{"compound": "AISe (AgInSe2)", "space_group": "R3m", "system": "Pm ordered phase, 50% dissimilar pairs", "method": "HSE12", "remark": "doubtful: it includes the strain energy of another functional's geometry", "energy relative to the R3m order [meV/atom]": -0.094}
{"compound": "CdHgSSe", "space_group": "P3m1", "system": "-2.4% equibiaxial strain in (0001)", "method": "PBEsol+D3(BJ)", "volume [Å³/atom]": 25.9}